Q: What does collision-limit rate theory on ωB97M-V//ωB97X-D3(BJ) give for the gas-phase ligand-exchange reaction TaHI₄ + BH₃ → TaH₂I₃ + BH₂I (remark: not checked against measurements; no saddle was found, and the real rate may be far lower; the pair may be trapped as a complex)?
A: The log10 of an upper bound on the fraction of collisions that lead to reaction at 100 °C in the high-pressure limit is -6.8, the log10 of an upper bound on the fraction of collisions that lead to reaction at 200 °C in the high-pressure limit is -5.1, the log10 of an upper bound on the fraction of collisions that lead to reaction at 300 °C in the high-pressure limit is -4.0 and the log10 of an upper bound on the fraction of collisions that lead to reaction at 400 °C in the high-pressure limit is -3.2.

Q: What does collision-limit rate theory on ωB97M-V//ωB97X-D3(BJ) give for the abstraction reaction Si(CH₃)₄ + Br → Si(CH₂)(CH₃)₃ + HBr in the gas phase (remark: no saddle was found, and the real rate may be far lower)?
A: The log10 of an upper bound on the fraction of collisions that lead to reaction at 100 °C in the high-pressure limit is -6.4, the log10 of an upper bound on the fraction of collisions that lead to reaction at 200 °C in the high-pressure limit is -4.5, the log10 of an upper bound on the fraction of collisions that lead to reaction at 300 °C in the high-pressure limit is -3.2 and the log10 of an upper bound on the fraction of collisions that lead to reaction at 400 °C in the high-pressure limit is -2.3.

Q: What does collision-limit rate theory on ωB97M-V//ωB97X-D3(BJ) give for the gas-phase ligand-exchange reaction TiH₃Cl + AlH₃ → TiH₄ + AlH₂Cl (remark: not checked against measurements; no saddle was found, and the real rate may be far lower; the pair may be trapped as a complex)?
A: The log10 of an upper bound on the fraction of collisions that lead to reaction at 100 °C in the high-pressure limit is -6.6, the log10 of an upper bound on the fraction of collisions that lead to reaction at 200 °C in the high-pressure limit is -5.3, the log10 of an upper bound on the fraction of collisions that lead to reaction at 300 °C in the high-pressure limit is -4.4 and the log10 of an upper bound on the fraction of collisions that lead to reaction at 400 °C in the high-pressure limit is -3.7.

Task: estimate the collision-limit rate theory on ωB97M-V//ωB97X-D3(BJ) result for the gas-phase ligand exchange ScCp2Cl + GeH4 → ScHCp2 + GeH3Cl (remark: not checked against measurements; no saddle was found, and the real rate may be far lower).
Answer: log10 of an upper bound on the fraction of collisions that lead to reaction at 100 °C in the high-pressure limit -20.0, log10 of an upper bound on the fraction of collisions that lead to reaction at 200 °C in the high-pressure limit -15.6, log10 of an upper bound on the fraction of collisions that lead to reaction at 300 °C in the high-pressure limit -12.8 and log10 of an upper bound on the fraction of collisions that lead to reaction at 400 °C in the high-pressure limit -10.7